First-principles data

zinc-blende Ge0.5Si0.5 (No. 216), Zn substitutional on Si, ordered model, q = -2; r2SCAN; distance of the zinc atom from its nominal lattice position: 0.00 angstrom
4H-carborundum, Zn substitutional on C, 4H host, spin-1/2 defect on the hexagonal carbon lattice site, net charge -1; r2SCAN (remark: rough, as its electronic state depends on the k-points); distance of the zinc atom from its nominal lattice position: 0.05 angstrom